{"formula": "BaMo2O11Se2", "sg": "Cmc21", "xc": "r2SCAN", "mean Bader basin volume (Ba) [Å³]": 25.3, "mean Bader basin volume (Mo) [Å³]": 9.0, "mean Bader basin volume (Se) [Å³]": 16.3, "mean Bader basin volume (O) [Å³]": 15.6}
{"formula": "pseudocubic Si3P4", "sg": "P-43m", "xc": "r2SCAN", "electrons per atom (filled shells, Si 3p)": 2.5, "electrons per atom (filled shells, P 3p)": 3.7, "band centre from the valence band top (filled shells, P 3p) [eV]": -3.55}
{"formula": "PdYBaTe3", "sg": "Cmcm", "xc": "HSE06", "calculated band gap [eV]": 0.00}
{"formula": "VAg2LiO4", "sg": "I-4", "xc": "r2SCAN shifted to the HSE06 gap", "refractive index at 589 nm (across c)": 2.22, "refractive index at 589 nm (along c)": 2.15}
{"formula": "AgKTeCl6", "sg": "P312", "xc": "r2SCAN+rVV10", "energy of formation [eV/atom]": -1.09}
{"formula": "Cs5H4Br", "sg": "C2/m", "xc": "r2SCAN+rVV10", "energy of formation [eV/atom]": -0.62}
{"formula": "GdCs3Sb2O6", "sg": "P-3m1", "xc": "r2SCAN", "hole mass (in the ab plane) [m_e]": 0.97, "hole mass (along c) [m_e]": 1.7}
{"formula": "SnAl2Pd7", "sg": "I4/mmm", "xc": "r2SCAN", "reflectance (450 nm) [%]": 56, "reflectance (550 nm) [%]": 58, "reflectance (633 nm) [%]": 59, "reflectance (650 nm) [%]": 61}
{"formula": "Y2(SeO3)3 (yttrium(III) selenite)", "sg": "P-1", "xc": "r2SCAN", "elastic constant (C11) [GPa]": 151, "elastic constant (C12) [GPa]": 17.2, "elastic constant (C13) [GPa]": 10.0, "elastic constant (C22) [GPa]": 80.6, "elastic constant (C23) [GPa]": 33.1, "elastic constant (C33) [GPa]": 97.8}
{"formula": "KSnVSe4", "sg": "Pm", "xc": "r2SCAN+rVV10", "mean electron mass [m_e]": 1.10}
{"formula": "RuV2Ge", "sg": "Ama2", "xc": "r2SCAN", "elastic constant (C11) [GPa]": 378, "elastic constant (C12) [GPa]": 138, "elastic constant (C13) [GPa]": 127, "elastic constant (C22) [GPa]": 360, "elastic constant (C23) [GPa]": 169, "elastic constant (C33) [GPa]": 385}
{"formula": "K3CeAc3O8", "sg": "R-3m", "xc": "r2SCAN", "electron density of states mass [m_e]": 35, "effective density of conduction states at 300 K [per cm³]": 5.1e+21, "distance to the next conduction band [eV]": 0.23, "hole mass [m_e]": 2.3, "hole density of states mass [m_e]": 4.9, "effective density of valence states at 300 K [per cm³]": 2.7e+20}
{"formula": "Rb3TbSc2Se6", "sg": "C2/m", "xc": "r2SCAN+rVV10", "nearest neighbours (Sc–Se) [Å]": 2.75, "nearest neighbours (Tb–Se) [Å]": 2.86, "nearest neighbours (Rb–Se) [Å]": 3.32}
{"formula": "Zn5Cu2Pd", "sg": "I4/mmm", "xc": "r2SCAN", "field gradient Vzz (Cu) [×10²¹ V/m²]": 1.82, "field gradient's asymmetry (Cu)": 0.00, "quadrupole coupling size (Cu) [MHz]": 9.67, "highest NQR line (Cu) [MHz]": 4.84}
{"formula": "Ir8Y3B6", "sg": "Fmmm", "xc": "r2SCAN", "elastic constant (C11) [GPa]": 479, "elastic constant (C12) [GPa]": 121, "elastic constant (C13) [GPa]": 144, "elastic constant (C22) [GPa]": 381, "elastic constant (C23) [GPa]": 174, "elastic constant (C33) [GPa]": 426}
{"formula": "CuIrLa2", "sg": "P21/m", "xc": "r2SCAN", "states at the Fermi level [per eV per atom]": 0.74}
{"formula": "Ni4MgSi2", "sg": "I4/mcm", "xc": "r2SCAN", "reflectance (450 nm) [%]": 39, "reflectance (550 nm) [%]": 49, "reflectance (633 nm) [%]": 57, "reflectance (650 nm) [%]": 58}
{"formula": "Sc4TiCu5", "sg": "P4/mmm", "xc": "r2SCAN", "states at the Fermi level per eV per atom of its element (Sc 3d)": 0.73, "states at the Fermi level per eV per atom of its element (Ti 3d)": 1.12, "states at the Fermi level per eV per atom of its element (Cu 3d)": 0.10}
{"formula": "C16H9BCl4F2N2O", "sg": "P-1", "xc": "r2SCAN+rVV10", "energy of formation [eV/atom]": -0.32}
{"formula": "C18H18O2", "sg": "P-1", "xc": "r2SCAN+rVV10", "mean Bader charge (C) [e]": 0.06, "mean Bader charge (H) [e]": 0.08, "mean Bader charge (O) [e]": -1.25}
{"formula": "TlRe2Hf3", "sg": "P4/mmm", "xc": "r2SCAN", "nearest neighbours (Hf–Re) [Å]": 2.78, "nearest neighbours (Hf–Tl) [Å]": 3.09}
{"formula": "Mg3Pd3In", "sg": "R-3m", "xc": "r2SCAN", "remark": "metallic, and in good metals electrons carry most of the heat", "electronic thermal conductivity by Wiedemann Franz at 300 K [W/(m K)]": 57, "bulk over shear modulus": 3.12, "longitudinal sound speed [km/s]": 4.47, "transverse sound speed [km/s]": 2.12, "mean sound speed [km/s]": 2.38, "Debye temperature [K]": 270, "minimum lattice thermal conductivity [W/(m K)]": 0.70}
{"formula": "InAg3Mg5", "sg": "P63/mcm", "xc": "r2SCAN", "absorption of a small sphere in water (400 to 700 nm) [μm²/μm³]": 8.6, "absorption of a small sphere in water (700 to 1350 nm) [μm²/μm³]": 2.1}
{"formula": "InAgKF6", "sg": "C2", "xc": "r2SCAN", "electron mass (along b) [m_e]": 18, "electron mass (at 8° from [101]) [m_e]": 19}